First-principles data

## Hf1 In5 Sc4 in P4/mmm, tetragonal
r2SCAN results
interband ε2 at 3 eV: 15
interband ε2 at 5 eV: 11

## CeAg2In in Fm-3m
r2SCAN results
interband ε2 at 3 eV: 12
interband ε2 at 5 eV: 7.6

## Nb1 Rh2 Si1 in P4/mmm, tetragonal
r2SCAN results
interband ε2 at 3 eV: 21
interband ε2 at 5 eV: 12

## Ga1 Mo1 Nb3 in Imma, orthorhombic
r2SCAN results
interband ε2 at 3 eV: 23
interband ε2 at 5 eV: 14

## Ag5GeTe6 in C2/m
r²SCAN+rVV10 results
interband ε2 at 3 eV: 11
interband ε2 at 5 eV: 5.7

## Ge6 Lu4 Ru7 in Im-3m, cubic
r2SCAN results
interband ε2 at 3 eV: 21
interband ε2 at 5 eV: 12

## S1 Si3 Zr5 in P63/mcm, hexagonal
r2SCAN results
interband ε2 at 3 eV: 15
interband ε2 at 5 eV: 12

## Au8GeSb2 in C2/m
r2SCAN results
interband ε2 at 3 eV: 8.5
interband ε2 at 5 eV: 5.7

## Mg2PtSi in P63/mmc
r2SCAN results
interband ε2 at 3 eV: 10
interband ε2 at 5 eV: 8.8

## Li2AgSn2 in I41/amd
r2SCAN results
interband ε2 at 0.5 eV: 34
interband ε2 at 0.75 eV: 43
interband ε2 at 1 eV: 28
interband ε2 at 1.25 eV: 14
interband ε2 at 1.5 eV: 8.4
interband ε2 at 2 eV: 8.8

## Ni4 Sn4 Sr3 in I-43m, cubic
r2SCAN results
interband ε2 at 3 eV: 11
interband ε2 at 5 eV: 6.3

## AgCuSe4 in P2/c
r2SCAN results
interband ε2 at 0.5 eV: 14
interband ε2 at 0.75 eV: 34
interband ε2 at 1 eV: 26
interband ε2 at 1.25 eV: 17
interband ε2 at 1.5 eV: 11
interband ε2 at 2 eV: 8.1

## Au1 Ba2 Ga3 Sn4 in P-4m2, tetragonal
r2SCAN results
interband ε2 at 3 eV: 16
interband ε2 at 5 eV: 5.6

## IrNb3Te6 in P6322
r2SCAN results
interband ε2 at 3 eV: 14
interband ε2 at 5 eV: 11

## B2 Pr1 Ru2 in Fddd, orthorhombic
r2SCAN results
interband ε2 at 0.5 eV: 46
interband ε2 at 0.75 eV: 30
interband ε2 at 1 eV: 22
interband ε2 at 1.25 eV: 20
interband ε2 at 1.5 eV: 21
interband ε2 at 2 eV: 24

## Cu2 La3 Y1 in Pmc21, orthorhombic
r2SCAN results
interband ε2 at 0.5 eV: 56
interband ε2 at 0.75 eV: 47
interband ε2 at 1 eV: 41
interband ε2 at 1.25 eV: 40
interband ε2 at 1.5 eV: 31
interband ε2 at 2 eV: 22